crystal; space group; functional; heat of formation [eV per atom]
Zn2Cd3S3Te2; R3m; hybrid DFT (HSE06); -0.7